First-principles data

gas-phase dissociative ionization e⁻ + InH(NMe2)2 → In(NMe2)2 + H⁺ + 2 e⁻
functional: B2GP-PLYP-D3(BJ)//ωB97X-D3(BJ)
remark: not checked against measurements
thermochemical threshold energy at 0 K: 16.43 eV

gas-phase dissociative electron attachment e⁻ + tBuOH → tBu⁻ + OH, parent molecule: tert-butanol
functional: r2SCAN-D4//ωB97X-D3(BJ)
remark: not checked against measurements
thermochemical threshold energy at 0 K: 3.95 eV

the gas-phase ion-pair formation e⁻ + FeCp(CO) → Fe(CO)⁺ + Cp⁻ + e⁻
functional: B2GP-PLYP-D3(BJ)//ωB97X-D3(BJ)
remark: not checked against measurements; spin-contaminated
thermochemical threshold energy at 0 K: 8.40 eV

electron-attachment-induced cleavage of vapor-phase SiHFI into neutral SiFI and the atomic hydrogen anion
functional: B2GP-PLYP-D3(BJ)//ωB97X-D3(BJ)
remark: not checked against measurements
thermochemical threshold energy at 0 K: 1.43 eV

dissociative ionization of gas-phase OsI3 by electron impact to give OsI2⁺ + I + 2e⁻
functional: r2SCAN-D4//ωB97X-D3(BJ)
remark: not checked against measurements
thermochemical threshold energy at 0 K: 10.73 eV

the gas-phase dissociative ionization e⁻ + SbEtCl2 → SbCl2 + C2H5⁺ + 2 e⁻
functional: B2GP-PLYP-D3(BJ)//ωB97X-D3(BJ)
remark: not checked against measurements
thermochemical threshold energy at 0 K: 10.46 eV

dissociative attachment of a free electron to TaOBr (gas phase, products TaBr⁻ and O)
functional: r2SCAN-D4//ωB97X-D3(BJ)
remark: not checked against measurements; a ground state's spin is unsure
thermochemical threshold energy at 0 K: 7.04 eV

gas-phase ion-pair formation e⁻ + IrMeF2 → IrMeF⁺ (rearranged) + F⁻ + e⁻
functional: ωB97M-V//ωB97X-D3(BJ)
remark: not checked against measurements
thermochemical threshold energy at 0 K: 9.89 eV

the gas-phase dissociative electron attachment e⁻ + WClBr2 → WBr2 + Cl⁻
functional: ωB97M-V//ωB97X-D3(BJ)
remark: not checked against measurements
thermochemical threshold energy at 0 K: 0.85 eV

the gas-phase dissociative ionization e⁻ + Et2S2 → CH3CH2SS⁺ + C2H5 + 2 e⁻, parent molecule: diethyl disulfide
functional: r2SCAN-D4//ωB97X-D3(BJ)
remark: not checked against measurements
thermochemical threshold energy at 0 K: 10.64 eV

gas-phase dissociative ionization e⁻ + GeH2Ph → GeHPh⁺ + H + 2 e⁻
functional: CCSD(T)//ωB97X-D3(BJ)
remark: not checked against measurements
thermochemical threshold energy at 0 K: 10.39 eV

gas-phase dissociative electron attachment e⁻ + IrMe2 → IrMe⁻ + CH3
functional: CCSD(T)//ωB97X-D3(BJ)
remark: not checked against measurements
thermochemical threshold energy at 0 K: 1.39 eV

electron-impact ion-pair formation from gas-phase SiHFBrI giving SiHBrI⁺ and F⁻
functional: B2GP-PLYP-D3(BJ)//ωB97X-D3(BJ)
remark: not checked against measurements
thermochemical threshold energy at 0 K: 10.42 eV

dissociative attachment of a free electron to GaH(NH<sub>2</sub>)<sub>2</sub> (gas phase, products Ga(NH<sub>2</sub>)<sub>2</sub>⁻ and H)
functional: B2GP-PLYP-D3(BJ)//ωB97X-D3(BJ)
remark: not checked against measurements
thermochemical threshold energy at 0 K: 2.08 eV

gas-phase dissociative ionization e⁻ + Sb(OMe)2 → Sb(OMe)⁺ + OCH3 + 2 e⁻
functional: B2GP-PLYP-D3(BJ)//ωB97X-D3(BJ)
remark: not checked against measurements
thermochemical threshold energy at 0 K: 10.51 eV

gas-phase dissociative ionization e⁻ + Ir(EtCp)(CO)2 → Ir(CO)2 + EtCp⁺ + 2 e⁻
functional: r2SCAN-D4//ωB97X-D3(BJ)
remark: not checked against measurements; a ground state's spin is unsure
thermochemical threshold energy at 0 K: 11.84 eV